r2SCAN+rVV10 run on a free-standing (100) film of 12 cation layers cut from monoclinic (P21/c) ZrO2, bare (remark: this method missed its lab check) finished: interlayer relaxation between cation layers 1 and 2 relative to the bulk (numbered from the surface, averaged over both faces) = -2.2 %, interlayer relaxation between cation layers 2 and 3 relative to the bulk (numbered from the surface, averaged over both faces) = 0.2 %, interlayer relaxation between cation layers 3 and 4 relative to the bulk (numbered from the surface, averaged over both faces) = -0.1 %, interlayer relaxation between cation layers 4 and 5 relative to the bulk (numbered from the surface, averaged over both faces) = 0.1 %, interlayer relaxation between cation layers 5 and 6 relative to the bulk (numbered from the surface, averaged over both faces) = -0.1 %, interlayer relaxation between cation layers 6 and 7 relative to the bulk (numbered from the surface, averaged over both faces) = 0.0 %
r2SCAN+rVV10 run on substrate-free Hf0.5Zr0.5O2 film 8 cation layers thick, cut parallel to the (112) plane of the tetragonal P42/nmc crystal, indexed on a 3.6 × 3.6 × 5.2 Å cell, Hf and Zr in alternate planes, with 3 HF taken up on each face per 37 Å² cell (remark: not checked against measurements; it may have no barrier to the lower form; only metastable) finished: interlayer relaxation between cation layers 1 and 2 relative to the bulk (numbered from the surface, averaged over both faces) = -5.3 %, interlayer relaxation between cation layers 2 and 3 relative to the bulk (numbered from the surface, averaged over both faces) = 5.7 %, interlayer relaxation between cation layers 3 and 4 relative to the bulk (numbered from the surface, averaged over both faces) = -0.5 %, interlayer relaxation between cation layers 4 and 5 relative to the bulk (numbered from the surface, averaged over both faces) = 1.5 %
r2SCAN+rVV10 run on a free-standing (111) film of 8 cation layers cut from polar orthorhombic (Pca21) HfO2, polar axis c, with 1 × (F⁻ added on the positive face and O replaced by F on the negative face) per 45 Å² cell (remark: not checked against measurements) finished: relative change in interlayer spacing from the bulk value for cation layers 1 and 2 (layer 1 at the positive face of the polarisation) = 0.1 %, relative change in interlayer spacing from the bulk value for cation layers 2 and 3 (layer 1 at the positive face of the polarisation) = -0.1 %, relative change in interlayer spacing from the bulk value for cation layers 3 and 4 (layer 1 at the positive face of the polarisation) = 0.0 %, relative change in interlayer spacing from the bulk value for cation layers 4 and 5 (layer 1 at the positive face of the polarisation) = 0.0 %, relative change in interlayer spacing from the bulk value for cation layers 5 and 6 (layer 1 at the positive face of the polarisation) = 0.0 %, relative change in interlayer spacing from the bulk value for cation layers 6 and 7 (layer 1 at the positive face of the polarisation) = 0.2 %